Calculated properties

interstitial H near the a-HfO₂/a-InGa₃Zn₂O₈ interface (3.3 Å into the amorphous InGa3Zn2O8 from interface 2, bonded to 1 O at charge +1, bonded to 1 O at charge -1) was studied in hybrid DFT (HSE06) (remark: one site in one model; one charge is only metastable; the glass itself may hold the carrier; includes a wider rearrangement of the stack; the H stays a proton, with its electrons on the stack's own atoms; not converged with the cell's size; its depth differs with its charge; this method missed its lab check), where its ε(+1/-1) − E_VBM, a-InGa₃Zn₂O₈ equals 3.71 eV, its CTL (+1/-1) depth below the a-InGa₃Zn₂O₈ CBM equals -0.85 eV, its ε(+1/-1) − E_VBM, a-HfO₂ equals 3.55 eV and its CTL (+1/-1) depth below the a-HfO₂ CBM equals 2.00 eV.

Ti replacing Ga, plus added H, near the interface of an amorphous Al₂O₃ layer on amorphous InGa₃Zn₂O₈ (2.2 Å into the amorphous InGa3Zn2O8 from interface 1) was studied in hybrid DFT (HSE06) (remark: one site in one model; one charge is only metastable; the glass itself may hold the carrier; this method missed its lab check), where its ε(+2/+1) − E_VBM, a-InGa₃Zn₂O₈ equals 3.07 eV and its ε(+1/0) − E_VBM, a-InGa₃Zn₂O₈ equals 3.34 eV.